- α-AlF3 (R-3c), interstitial As: r2SCAN meta-GGA (remark: this charge state isn't settled) distance from the As atom to its nearest neighbour, F (charge +3) 2.07 Å, distance from the As atom to its nearest neighbour, F (charge -1) 1.90 Å